Calculated properties

1. amorphous phase of InGaZnO₄ (3 K/ps quench), O atom (bonded to 2 In and 1 Zn; 3.05 Å from the defect) at an O vacancy holding one H (charge +1; as H on metal; the missing O was bonded to 2 Ga and 1 Zn; nearest metals Ga at 1.7 Å, Zn at 1.8 Å, Ga at 2.1 Å, Zn at 3.6 Å and In at 3.6 Å): LAK on r2SCAN geometries (remark: such values missed their lab check; a learned potential made the glass; includes a lasting rearrangement of the glass) ¹⁷O C_Q 5.68 MHz